Compound & Space group & Case & Method & Remark & Result \\
\hline
SnTi₃O₇ & P2₁/m, no. 11 & Tl_{Sn} defect, 1 in 4 & r2SCAN+rVV10 & - & net magnetic moment of the simulation cell (spin only) 1 μ_B; highest spin magnetic moment among all atomic sites 0.166 μ_B \\
CrVO4-type TlPO₄ & - & In_{Tl} defect, 1 in 6 & hybrid DFT (HSE06) & - & computed largest eigenvalue gap in the neighborhood of the Fermi level 2.772 eV; computed ε(lowest unoccupied) − ε(highest occupied) 2.772 eV \\
Cs₂BrClF₂ & I4mm, no. 107 & neutral V_{F} defect (next to 1 Cl and 5 Cs), 30-atom cell, from the pure elements & DFT (PBEsol) & - & ΔEf 2.78 eV \\
cubic BaZrO3 & Pm-3m & Pd substituting for Zr, 1 in 8 & PBEsol+DMFT & - & largest long-lived d-shell local moment in the paramagnetic state 0.000 μ_B; largest instantaneous d-shell magnetic moment 1.107 μ_B \\
La₃Ni₃Ge₂ & Cmcm, no. 63 & - & DFT (PBEsol) & - & elastic Debye temperature θD 187.1 K \\
RuAl3 & P42/mnm & Si substituting for Al (9-fold site), 1 in 24 & DFT (PBEsol) & - & energy of substitution 0.20 eV \\
PdSO₄ & C2/c, no. 15 & vanadium substituting for S, 1 in 8 & MS1 & - & net magnetic moment of the simulation cell (spin only) 0.999 μ_B; highest spin magnetic moment among all atomic sites 0.183 μ_B \\
SrPtTeO₆(112̄0) slab & P312, no. 149 & 5.2 Å film & DFT (r2SCAN) & - & surface energy σ 1.40 J m-2 \\
Fe6BSi2 & P31m & neutral B-on-Si antisite, 27-atom cell & r2SCAN+rVV10 & - & D(E) averaged from about 0.4 eV below to about 0.4 eV above EF 0.438 states/eV per atom; spin polarization near the Fermi level -53.45 %; net magnetic moment of the simulation cell (spin only) 40.59 μ_B; highest spin magnetic moment among all atomic sites 2.587 μ_B \\
Zr₂CoGe(001) slab & P2₁/m, no. 11 & 13.7 Å film & DFT (PBEsol) & - & workfunction 2.99 eV \\
Ti₂MnFe(110) slab & Fm3̄m, no. 225 & 4.1 Å film & DFT (r2SCAN) & doubtful & workfunction 4.20 eV \\
ErV2Ga4 & I4/mmm & - & SCAN+rVV10 & - & D(E) averaged from about 0.2 eV below to about 0.2 eV above EF 0.494 states/eV per atom; spin polarization near the Fermi level 0.48 %; highest spin magnetic moment among all atomic sites 3.104 μ_B \\
Al₇As₃Sb₄ & R3m, no. 160 & - & DFT (r2SCAN) & - & cell length a 4.219 Å; lattice constant c 72.39 Å \\
ScRh₂NiB & P4/mmm, no. 123 & neutral V_{Ni} defect, 30-atom cell, from the pure elements & r2SCAN+rVV10 & doubtful: it includes the strain energy of another functional's geometry & ΔEf 1.00 eV \\
BiSbSe₃ & Pmn2₁, no. 31 & neutral V_{Se} defect (site 3 of 6), 40-atom cell & HISS+SOC & - & computed largest eigenvalue gap in the neighborhood of the Fermi level 1.024 eV; computed ε(lowest unoccupied) − ε(highest occupied) 1.024 eV \\
TaSi₃C₄ & P3m1, no. 156 & Mo_{Si} defect (site 2 of 3), 1 in 12 & MACE-MPA-0 (machine-learned potential) & - & energy of substitution 2.05 eV \\
SrSn₂As₂(112̄0) slab & R3̄m, no. 166 & 4.2 Å film & hybrid DFT (HSE06) & - & IP 3.87 eV \\
MnTiVS₄(010) slab & Cm, no. 8 & 8.1 Å film & DFT (r2SCAN) & doubtful & conduction band minimum below the vacuum level 5.06 eV \\
ZrSnS₃Se & Pmn2₁, no. 31 & free-standing 2D crystal, 2 layers & HSE06+D3 & doubtful & conduction band minimum below the vacuum level 5.97 eV \\
ordered In₀.₅Ga₀.₅Se₀.₈₇₅Te₀.₁₂₅ & Pm, no. 6 & Pb_{In} defect (site 1 of 4), 1 in 8 & HSE06+D3(BJ) & doubtful & net magnetic moment of the simulation cell (spin only) 0.500 μ_B; highest spin magnetic moment among all atomic sites 0.077 μ_B \\
hexagonal ZrO & P-62m & (10-10) surface, 16.7 Å film & hybrid DFT (HSE06) & - & computed bandgap 0.00 eV \\
scheelite-type CsTcO4 & I41/a & (001) surface, 13.9 Å film & DFT (PBEsol) & - & conduction band minimum below the vacuum level 3.72 eV \\
Y₆BSe₃S₂(010) slab & C2/m, no. 12 & 5.9 Å film & hybrid DFT (HSE06) & doubtful & workfunction 2.55 eV \\
BaSrMgHgN & Pmmm & - & BEEF-vdW & - & D(E) averaged from about 0.4 eV below to about 0.4 eV above EF 0.645 states/eV per atom \\